Q: What does r2SCAN shifted to the HSE06 gap give for Ca3Be2TiSi2As6O20 in P-3c1, no. 165?
A: The direct absorption edge (α = 1 μm⁻¹) is 3.99 eV, the computed energy difference ΔE (absorption onset minus band gap) is 0.02 eV, the direct absorption edge (α = 10 μm⁻¹) is 4.56 eV, the direct absorption coefficient at 589 nm is 0.00 per μm and the photovoltaic efficiency limit of a 0.5 μm film from direct optical transitions is 0.0 %.

Q: What does r2SCAN shifted to the HSE06 gap give for Na3TbHo2S6 in C2/m, no. 12 (remark: 4f levels left out)?
A: The direct absorption edge (α = 1 μm⁻¹) is 4.03 eV, the computed energy difference ΔE (absorption onset minus band gap) is 0.82 eV, the direct absorption edge (α = 10 μm⁻¹) is 4.09 eV, the direct absorption coefficient at 589 nm is 0.00 per μm and the photovoltaic efficiency limit of a 0.5 μm film from direct optical transitions is 0.0 %.